Relaxed structures from a DFT study of Cl substituting for Co at the coincidence interface of B20 CoSi(001) with Ti(0001)

They can include metastable forms and reference structures, such as a clean host or a free molecule. Learned potentials proposed many of the starting structures, and made any amorphous part.

A slab (ClCo71Si72Ti60, net moment 21.8 μB), relaxed in r2SCAN with the first 39 atoms held:
204
Lattice="8.7644 0 0 -4.3822 13.1466 0 0 0 33.56" pbc="T T F"
Ti 4.428 11.947 12.849
Ti 0.111 4.222 12.916
Ti 4.551 6.603 12.919
Ti 4.497 1.356 13.08
Ti 0.084 9.249 13.068
Ti 2.911 4.484 13.382
Ti -1.334 6.698 13.352
Ti -2.708 9.281 13.414
Ti 7.466 1.507 13.534
Ti 1.796 1.921 13.504
Ti 6.134 4.07 13.548
Ti 3.014 9.566 13.54
Ti 1.827 7.018 13.574
Ti 1.752 12.111 13.559
Ti -1.797 12.254 13.624
Si -0.18 3.221 15.232
Si 4.22 3.202 15.201
Co 0.727 5.451 15.152
Co 5.112 5.558 15.16
Si 4.209 7.787 15.181
Co 0.829 9.996 15.248
Co 0.681 0.978 15.3
Co 5.21 1.097 15.277
Si -0.12 7.792 15.267
Co 5.079 10.062 15.31
Si 4.046 12.08 15.295
Si -0.081 12.095 15.434
Si 2.914 1.052 15.899
Si -1.48 5.448 15.858
Si 2.891 5.506 15.888
Si -1.456 9.915 15.897
Co 2.01 3.299 16.046
Co -2.36 7.752 16.024
Co 6.377 3.297 16.123
Co 2.012 7.764 16.122
Si 7.277 1.048 16.164
Si 2.903 9.891 16.159
Co -2.349 12.098 16.213
Co 1.991 12.1 16.318
Ti 5.706 0.488 6.543
Ti 4.42 2.982 6.549
Ti 1.333 3.101 6.51
Ti 0.042 5.629 6.518
Ti 5.709 5.731 6.497
Ti 4.403 8.274 6.532
Ti 1.312 8.39 6.521
Ti -3.071 11.029 6.547
Ti 0.016 0.373 6.56
Ti -0.003 10.909 6.576
Ti 2.994 0.576 6.848
Ti 7.379 3.212 6.825
Ti 2.995 5.841 6.836
Ti -1.396 8.485 6.84
Ti 2.964 11.115 6.87
Ti 2.921 3.809 8.639
Ti -1.468 6.444 8.613
Ti 7.283 1.191 8.663
Ti 1.273 1.521 8.724
Ti 5.652 4.149 8.717
Ti 1.261 6.804 8.694
Ti 2.907 9.076 8.659
Ti -3.116 9.431 8.713
Ti -1.491 11.727 8.711
Ti 1.232 12.061 8.757
Ti 4.553 1.542 9.047
Ti 0.187 4.185 8.986
Ti 4.595 6.811 8.978
Ti 0.17 9.467 9.048
Ti 4.542 12.066 9.053
Ti 2.837 5.694 10.827
Ti 7.205 3.011 10.927
Ti -1.581 8.262 10.909
Ti 2.743 10.91 10.915
Ti 2.799 0.409 11.008
Ti 6.251 0.415 11.147
Ti 1.845 3.099 11.075
Ti 6.258 5.614 11.081
Ti 0.201 6.151 11.117
Ti 1.827 8.333 11.124
Ti -2.557 10.915 11.139
Ti 0.167 0.892 11.168
Ti 4.497 3.49 11.218
Ti 4.471 8.741 11.163
Ti 0.087 11.411 11.271
Co 4.209 6.795 17.339
Co -0.154 2.4 17.425
Co 4.192 2.365 17.384
Si 0.703 4.635 17.389
Si 5.064 4.641 17.4
Co -0.186 6.769 17.354
Si 5.097 9.034 17.445
Si 0.698 0.236 17.531
Si 0.688 9.017 17.477
Co -0.199 11.128 17.489
Co 4.214 11.192 17.509
Si 5.06 0.256 17.551
Si 2.066 2.445 18.241
Si 2.068 6.808 18.226
Si 6.439 6.814 18.186
Si 6.436 2.443 18.282
Co -1.435 4.571 18.283
Co 2.941 4.584 18.273
Co -1.449 8.95 18.325
Co 2.949 8.953 18.348
Si -2.322 11.183 18.32
Co 2.941 0.195 18.368
Co 7.321 0.207 18.41
Si 2.07 11.192 18.374
Co 0.751 1.139 19.635
Co 5.107 1.135 19.643
Si -0.129 3.274 19.65
Si 4.243 3.275 19.639
Co 0.739 5.497 19.562
Co 5.126 5.503 19.556
Si -0.133 7.625 19.63
Si 4.265 7.631 19.634
Co 0.735 9.864 19.634
Co 5.123 9.867 19.632
Si -0.138 12.021 19.708
Si 4.26 12.029 19.714
Si -1.5 5.452 20.435
Si 2.886 5.454 20.435
Si 2.875 1.076 20.501
Si 7.256 1.081 20.512
Co 2.018 3.319 20.514
Co 6.388 3.318 20.514
Co -2.369 7.678 20.502
Co 2.01 7.68 20.503
Si -1.498 9.82 20.482
Si 2.889 9.82 20.498
Co -2.368 12.075 20.559
Co 2.005 12.075 20.567
Co -0.181 2.402 21.801
Co 4.193 2.401 21.805
Si 0.691 4.634 21.832
Si 5.072 4.636 21.831
Co -0.183 6.762 21.782
Co 4.203 6.766 21.783
Si 0.694 9 21.85
Co -0.195 11.149 21.834
Co 4.205 11.149 21.832
Si 0.686 0.254 21.875
Si 5.058 0.251 21.883
Si 5.082 9.002 21.859
Si 2.066 6.821 22.644
Si 6.448 6.814 22.645
Co 7.31 0.206 22.738
Si 2.058 2.445 22.669
Si 6.436 2.443 22.665
Co -1.451 4.581 22.706
Co 2.934 4.589 22.702
Co -1.451 8.956 22.712
Co 2.937 8.963 22.725
Si -2.322 11.208 22.7
Si 2.062 11.205 22.685
Co 2.917 0.2 22.762
Co 0.734 1.13 24.014
Co 5.117 1.136 24.008
Co 0.751 5.514 23.976
Co 5.137 5.513 23.979
Co 0.756 9.881 23.979
Co 5.154 9.893 24.017
Si -0.148 3.269 24.067
Si 4.24 3.277 24.063
Si -0.133 7.643 24.05
Si 4.254 7.653 24.055
Si -0.152 12.035 24.103
Si 4.245 12.021 24.08
Si 2.849 1.059 24.938
Si 7.23 1.067 24.898
Co 1.988 3.326 24.866
Co 6.375 3.286 24.89
Si -1.502 5.442 24.865
Si 2.884 5.466 24.855
Co -2.379 7.669 24.874
Co 2.001 7.678 24.871
Si -1.476 9.812 24.86
Si 2.881 9.829 24.886
Co 1.993 12.047 24.899
Co -2.388 12.091 25.023
Co -0.132 6.734 26.148
Co 4.184 2.346 26.166
Co -0.131 2.361 26.203
Co 4.256 6.752 26.153
Co -0.148 11.116 26.162
Co 4.225 11.122 26.189
Si 0.615 0.22 26.296
Si 4.994 0.183 26.409
Si 0.748 4.621 26.45
Si 5.126 4.604 26.422
Si 0.748 8.975 26.432
Si 5.128 8.977 26.452
Co 7.225 0.158 27.024
Si 2.082 2.506 27.048
Co -1.457 4.532 26.993
Co 2.952 4.598 26.985
Si 6.488 6.731 27.028
Si 2.105 6.765 27.036
Co -1.432 8.878 26.973
Co 2.929 8.918 27.003
Si 6.434 2.371 27.062
Si -2.264 11.023 27.121
Si 2.063 11.109 27.06
Cl -2.437 11.797 29.061
